Calculated properties

crystal	method	remark	result
Ima2 Ca2Ga2O5(110) on R-3m RbLaO2(10-14)	r2SCAN+rVV10 with HSE06 band edges	-	valence offset (film less substrate) -0.0407 eV; conduction offset (film less substrate) -0.782 eV
cubic AlP(110)/orthorhombic MgSiN2(010)	r2SCAN+rVV10 with HSE06 band edges	-	valence offset (film less substrate) 1.23 eV; conduction offset (film less substrate) -2.10 eV
tetragonal NdOBr(001)/cubic InP(110)	r2SCAN+rVV10 with HSE06 band edges	4f levels left out	valence offset (film less substrate) -2.38 eV; conduction offset (film less substrate) 1.73 eV
trigonal MgO2H2(0001)/hexagonal CaAgAs(10-10)	r2SCAN+rVV10 with HSE06 band edges	-	valence offset (film less substrate) -5.12 eV
cubic BaSnO3(100)/tetragonal LaOBr(001)	r2SCAN+rVV10 with HSE06 band edges	-	valence offset (film less substrate) 1.87 eV; conduction offset (film less substrate) -0.574 eV
MoSi2-type OsAl2(001)/palmierite-type Ba3V2O8(01-12)	r2SCAN+rVV10 with HSE06 band edges	-	valence offset (film less substrate) 4.13 eV; conduction offset (film less substrate) -0.176 eV
P3121 BeF2(10-10) on P42/mnm MnF2(100)	r2SCAN+rVV10 with HSE06 band edges	-	valence offset (film less substrate) -4.14 eV; conduction offset (film less substrate) 2.11 eV
tetragonal Zr3GeO8(001)/hexagonal GaN(10-10)	r2SCAN+rVV10 with HSE06 band edges	-	valence offset (film less substrate) -1.98 eV; conduction offset (film less substrate) 0.537 eV
tetragonal ZrO2(100)/tetragonal CuGaS2(110)	r2SCAN+rVV10 with HSE06 band edges	-	valence offset (film less substrate) -2.85 eV; conduction offset (film less substrate) 0.664 eV
cubic BeSe(110)/HfO2(011) (Pbca)	r2SCAN+rVV10 with HSE06 band edges	-	valence offset (film less substrate) 3.29 eV; conduction offset (film less substrate) 0.621 eV
R-3m MgCN2(01-12) on P3121 GeO2(10-10)	r2SCAN+rVV10 with HSE06 band edges	-	valence offset (film less substrate) 1.67 eV; conduction offset (film less substrate) 1.26 eV
Fd-3m MgAl2O4(100) on Pnma CaZrO3(010), fit 3	r2SCAN+rVV10 with HSE06 band edges	-	valence offset (film less substrate) -0.700 eV; conduction offset (film less substrate) 0.938 eV
F-43m ZnS(110) on Fddd Sc2Se3(001)	r2SCAN+rVV10 with HSE06 band edges	-	valence offset (film less substrate) -0.930 eV; conduction offset (film less substrate) 1.22 eV
tetragonal MgF2(101)/orthorhombic YFeO3(110), coincidence cell 2	r2SCAN+rVV10 with HSE06 band edges	-	valence offset (film less substrate) -2.92 eV; conduction offset (film less substrate) 3.08 eV
trigonal MgCl2(0001)/trigonal La2O2S(0001)	r2SCAN+rVV10 with HSE06 band edges	-	valence offset (film less substrate) -3.40 eV; conduction offset (film less substrate) -0.484 eV
trigonal GeO2(10-10)/rhombohedral CaPtF6(01-12)	r2SCAN+rVV10 with HSE06 band edges	-	valence offset (film less substrate) -0.454 eV; conduction offset (film less substrate) 0.332 eV
cubic CaS(100)/γ-Bi2MoO6(110)	r2SCAN+rVV10 with HSE06 band edges	-	valence offset (film less substrate) 1.46 eV; conduction offset (film less substrate) 1.81 eV
cubic InP(110)/orthorhombic Sr2Ta2O7(010)	r2SCAN+rVV10 with HSE06 band edges	-	valence offset (film less substrate) 3.33 eV; conduction offset (film less substrate) 0.351 eV
Fm-3m MgO(100) on P63/mmc CuAlO2(10-10)	r2SCAN+rVV10 with HSE06 band edges	-	valence offset (film less substrate) -0.120 eV; conduction offset (film less substrate) 3.07 eV
trigonal La2O3(0001)/tetragonal LuPO4(100)	r2SCAN+rVV10 with HSE06 band edges	-	valence offset (film less substrate) 1.41 eV; conduction offset (film less substrate) -1.60 eV
cubic CaO(100)/monoclinic Y2Si2O7(110)	r2SCAN+rVV10 with HSE06 band edges	-	valence offset (film less substrate) 1.31 eV; conduction offset (film less substrate) 0.00381 eV
fluorite CaF2(111)/trigonal ZrSe2(0001)	r2SCAN+rVV10 with HSE06 band edges	-	valence offset (film less substrate) -3.44 eV; conduction offset (film less substrate) 5.21 eV
rhombohedral MoS2(0001)/cubic Si(110), coincidence cell 3	r2SCAN+rVV10 with HSE06 band edges	-	valence offset (film less substrate) -0.142 eV; conduction offset (film less substrate) 0.153 eV
P4/nmm BiOI(001) on I41/a SrWO4(001)	r2SCAN+rVV10 with HSE06 band edges	-	valence offset (film less substrate) 1.21 eV; conduction offset (film less substrate) -2.73 eV
rock-salt NaI(100)/cubic NaCl(100)	r2SCAN+rVV10 with HSE06 band edges	-	valence offset (film less substrate) 1.73 eV; conduction offset (film less substrate) -0.490 eV
cubic KMgF3(110)/cubic GaP(110), coincidence cell 2	r2SCAN+rVV10 with HSE06 band edges	-	valence offset (film less substrate) -6.29 eV; conduction offset (film less substrate) 1.29 eV
zinc-blende BeTe(111)B/trigonal CaZn2P2(0001)	r2SCAN+rVV10 with HSE06 band edges	-	valence offset (film less substrate) -1.11 eV; conduction offset (film less substrate) -0.226 eV
monoclinic MgWO4(110)/tetragonal ZnP2(001)	r2SCAN+rVV10 with HSE06 band edges	-	valence offset (film less substrate) -3.80 eV; conduction offset (film less substrate) -1.11 eV
cubic AlP(110)/tetragonal Si3Ge(112) [diamond structure (110)]	r2SCAN+rVV10 with HSE06 band edges	-	valence offset (film less substrate) -1.42 eV; conduction offset (film less substrate) 0.0187 eV
4H-CdBr2(0001) [4H polytype]/orthorhombic SrGd2O4(100), coincidence cell 2	r2SCAN+rVV10 with HSE06 band edges	4f levels left out	valence offset (film less substrate) -2.86 eV; conduction offset (film less substrate) -4.06 eV
cubic CuI(110)/tetragonal CdSnP2(110)	r2SCAN+rVV10 with HSE06 band edges	-	valence offset (film less substrate) 0.0480 eV; conduction offset (film less substrate) 1.40 eV
R-3m Sr2NBr(0001) on I41/amd ZrSiO4(100)	r2SCAN+rVV10 with HSE06 band edges	-	valence offset (film less substrate) 3.01 eV; conduction offset (film less substrate) -0.599 eV